First-principles data

Formula	Symmetry	System	Method	Remark	Result
a-Ga$_{2}$O$_{3}$	-	O atom (bonded to 3 Ga; 3.44 Å from the defect) at an O vacancy holding one H (charge -1; as H on metal; the missing O was bonded to 3 Ga; nearest metals Ga at 1.7 Å, Ga at 1.9 Å, Ga at 2.1 Å, Ga at 3.1 Å and Ga at 3.3 Å)	r²SCAN	such values missed their lab check; a learned potential made the glass; metals trap two of the electrons; includes a lasting rearrangement of the glass	quadrupole coupling C_Q of ¹⁷O 5.73 MHz; field-gradient asymmetry η 0.17
a-In–Ga–Zn–O with cation ratio In:Ga:Zn = 1:1:2	-	O atom (bonded to 1 Ga and 2 Zn; 2.93 Å from the defect) at an O vacancy (charge 0; the missing O was bonded to 2 Ga and 1 Zn; nearest metals Zn at 1.5 Å, Ga at 1.8 Å, Ga at 2.1 Å, Zn at 3.1 Å and Zn at 3.3 Å)	r²SCAN	not checked against measurements; a learned potential made the glass; includes a lasting rearrangement of the glass; with the core hole its sign may differ	initial-state O 1s binding-energy shift (relative to its element's mean in the defect-free film) -0.27 eV; initial-state O 1s binding-energy shift (relative to the same atom without the defect) -0.12 eV
gaseous Cu(PF3)	-	name: (trifluorophosphine)copper	binary-encounter-Bethe (BEB) theory on G0W0 levels//ωB97X-D3(BJ)	not checked against measurements	peak total electron-impact ionization cross section 10.5 Å²; electron energy at the peak of the ionization cross section 104 eV
isolated Pt adatom at the A-type step (square microfacet) of Cu(111)	-	-	GGA-PBEsol	the same calculation in r2SCAN+rVV10 missed its lab check on barriers; the adatom is metastable, as it's lower once it enters or rearranges the surface	hopping barrier on the upper terrace 0.088 eV; hopping barrier along the step's foot 0.529 eV; barrier for descending the step by a hop, from its upper edge 1.091 eV; Ehrlich-Schwoebel barrier by a hop (descent saddle less terrace saddle) 0.861 eV; barrier for descending the step by exchange, from its upper edge 0.124 eV; Ehrlich-Schwoebel barrier by exchange (descent saddle less terrace saddle) -0.106 eV
AlN	-	Zn-on-Al substitution complexed with an Y-on-Al substitution, charge 0, spin 1/2, about Cs symmetry, nucleus: N with 3 Al at 1.85 to 1.87 Å and 1 Zn at 1.97 Å, 3.08 Å from the atom with the most spin, mean of 2 alike	HSE	-	net p spin on the atom (in its PAW sphere) 0.049 electrons
cubic SiC	F-43m	He_i at the Si core of the Lomer edge dislocation, Burgers vector 1/2⟨110⟩, line along ⟨110⟩, glide plane (001), core structure: 5/7 ring, one defect per 12.3 Å of line	HSE06 on r2SCAN geometries	the same calculation in r2SCAN missed its lab check in Si; the crystal between the cell's cores is strongly sheared	binding energy to the dislocation (positive if they attract, Fermi level 0.34 eV above the valence band) 1.47 eV; binding energy to the dislocation (positive if they attract, Fermi level 2.18 eV above the valence band) 1.47 eV
wurtzite GaN co-doped with Mg (8.33% of cation sites) and Hf (8.33% of cation sites)	-	(0001) thin film, in-plane biaxial strain +2%, one Ga$_{40}$Mg$_{4}$Hf$_{4}$N$_{48}$ quasirandom supercell, homogeneous ferroelectric switching along the path through the planar h-BN-like configuration	r²SCAN	not checked against measurements	switching barrier 345.9 meV per formula unit; energy of the reversed state relative to the start, with the dopants left in place 2.2 meV per formula unit; spontaneous polarization (half the charge switched along c) 117.9 μC/cm²
a-In–Ga–Zn–O with cation ratio In:Ga:Zn = 1:3:6	-	O atom (bonded to 1 Ga and 3 Zn; 3.64 Å from the defect) at an O vacancy holding one H (charge +1; as H on metal; the missing O was bonded to 1 Ga and 3 Zn; nearest metals Ga at 1.8 Å, Zn at 2.0 Å, Zn at 2.3 Å, Zn at 2.8 Å and Ga at 3.4 Å)	LAK on r2SCAN geometries	such values missed their lab check; a learned potential made the glass; the sign means little, as η is near 1	quadrupole coupling C_Q of ¹⁷O -1.96 MHz
Si–O bond cleavage in SiF$_{3}$-OSi(OH)$_{3}$ (a cluster model of SiO$_{2}$) by H$_{3}$PO$_{4}$ in aqueous solution	-	1 M etchant, 4 more waters treated explicitly, associative channel	LC-ωPBE-D3(BJ)/SMD//B3LYP-D4	this method missed its lab check; the vibrations don't confirm a saddle	Gibbs energy barrier at 25 °C (largest rise from the reactants or any minimum reached first) 38.7 kJ/mol; log10 of the Eyring rate per bond in s⁻¹ (25 °C, 1 mol/L of etchant) 6.0
cubic CdTe	F-43m	[110] compression with full transverse and shear relaxation	r²SCAN	past the first instability in r2SCAN	lowest phonon frequency (over a small supercell's wavevectors without the translations, negative if imaginary, at 12% compressive strain) 0.55 THz; lowest phonon frequency (over a small supercell's wavevectors without the translations, negative if imaginary, at 14% compressive strain) 0.28 THz; lowest phonon frequency (over a small supercell's wavevectors without the translations, negative if imaginary, at 22% compressive strain) -1.24 THz
Ge(111) surface with each topmost Ge atom bonded to one H atom	-	etch step (*Ge)SiBr3 → *GeBr + SiBr2(g) (SiBr2 leaving), cell area 1.25 nm²	r2SCAN+rVV10	not checked against measurements	reaction energy (to the adsorbed products, before desorption) 1.52 eV
the reaction N2O* → N2* + O* on Ir(111) precovered with 1.9 (MeCp) per nm²	-	1.61 nm² cell	RPBE//rev-vdW-DF2	the reactant is unbound in this method, so this means little	activation barrier from the adsorbed reactant 0.05 eV
hydrogenated amorphous carbon (a-C:H) with 36% H (modelled as C96H54)	-	reaction C=C + HCl → C(Cl)-CH of one molecule with one C=C bond, at one 1.32 Å bond picked as typical, with the attacked C bonded to 3 C, and the double bond's other C to 1 H and 2 C at angles of 117° and 122° to the bond	rev-vdW-DF2 on r2SCAN+rVV10 geometries	the same calculation in r2SCAN+rVV10 missed its lab check on reaction energies; the glass is a bond-switching model	reaction energy (from the free gas and the empty glass, negative if favourable) 0.64 eV
Al(CH$_{3}$)ClI adsorbate on D0₂₃-type ZrAl$_{3}$(110), Al termination	-	-	rev-vdW-DF2	some starts fell apart, so it may be short-lived	Al-Cl bond length within the adsorbate 2.44 Å; Al-I bond length within the adsorbate 2.82 Å
gaseous AlCl2(OMe)	-	name: dichloro(methoxo)aluminium	G0W0@ωB97X-D3(BJ)//ωB97X-D3(BJ)	not checked against measurements	binding energy of occupied level 8 (counted from the highest, with levels of like energy grouped) 16.9 eV; binding energy of occupied level 9 (counted from the highest, with levels of like energy grouped) 22.7 eV; binding energy of occupied level 10 (counted from the highest, with levels of like energy grouped) 25.3 eV; binding energy of occupied level 11 (counted from the highest, with levels of like energy grouped) 31.1 eV
short-circuited Ru(0001)/Pca2_1-Hf$_{0.5}$Zr$_{0.5}$O$_{2}$(111)/Ru(0001) heterostructure	-	6 cation planes thick, ordered alloy, hcp Ru strained to fit the film, abrupt single-domain model, polarization counted from cubic fluorite, with Sn in place of all the outermost cations at its top interface, polarized away from the top interface, planes counted from the interface that the polarization points away from	r2SCAN+rVV10	not checked against measurements; the film became distorted at an interface	density of states at the Fermi level in cation plane 1 0.033 per eV per cation; density of states at the Fermi level in cation plane 2 0.0019 per eV per cation; density of states at the Fermi level in cation plane 3 0.00011 per eV per cation; density of states at the Fermi level in cation plane 4 0.00027 per eV per cation; density of states at the Fermi level in cation plane 5 0.0051 per eV per cation; density of states at the Fermi level in cation plane 6 0.11 per eV per cation